compound, case, functional, remark, total electron ionization cross section at 70 eV [Å²], total electron ionization cross section at 100 eV [Å²], total electron ionization cross section at 200 eV [Å²], total electron ionization cross section at 500 eV [Å²], total electron ionization cross section at 1000 eV [Å²]
gaseous SbCl3(py), name: trichloro(pyridine)antimony, binary-encounter-Bethe (BEB) theory on Hartree-Fock orbitals with an ωB97M-V threshold, not checked against measurements, 24.9, 24.1, 18.8, 10.9, 6.54
gaseous AlMe3(OH2), name: aquatrimethylaluminium, binary-encounter-Bethe (BEB) theory on G0W0 levels//ωB97X-D3(BJ), not checked against measurements, 16.1, 15.4, 12.0, 6.89, 4.15
gaseous MoCl2(CO)2, name: dicarbonyldichloromolybdenum, binary-encounter-Bethe (BEB) theory on G0W0 levels//ωB97X-D3(BJ), not checked against measurements, 17.9, 17.5, 14.1, 8.41, 5.13
gaseous FeCpCl, name: chloro(cyclopentadienyl)iron, binary-encounter-Bethe (BEB) theory on G0W0 levels//ωB97X-D3(BJ), not checked against measurements, 18.2, 17.9, 14.7, 8.89, 5.48
gaseous RuCl(NH2), name: amidochlororuthenium, binary-encounter-Bethe (BEB) theory on G0W0 levels//ωB97X-D3(BJ), not checked against measurements, 12.6, 12.2, 9.72, 5.74, 3.49
gaseous GaMe2(Me-amd), "name: (N,N'-dimethylacetamidinato)dimethylgallium", binary-encounter-Bethe (BEB) theory on G0W0 levels//ωB97X-D3(BJ), not checked against measurements, 25.5, 24.9, 20.0, 12.0, 7.37
gaseous SiMe2, name: dimethylsilicon, binary-encounter-Bethe (BEB) theory on G0W0 levels//ωB97X-D3(BJ), not checked against measurements, 10.5, 9.89, 7.45, 4.20, 2.50
gaseous RhF(NH2), name: amidofluororhodium, binary-encounter-Bethe (BEB) theory on G0W0 levels//ωB97X-D3(BJ), not checked against measurements; a ground state's spin is unsure, 10.0, 10.1, 8.57, 5.34, 3.31
gaseous MoF2(NH2), name: amidodifluoromolybdenum, binary-encounter-Bethe (BEB) theory on G0W0 levels//ωB97X-D3(BJ), not checked against measurements, 10.1, 10.3, 8.83, 5.54, 3.45
gaseous CoMe(CO), name: carbonyl(methyl)cobalt, binary-encounter-Bethe (BEB) theory on G0W0 levels//ωB97X-D3(BJ), not checked against measurements, 10.6, 10.7, 9.22, 5.93, 3.76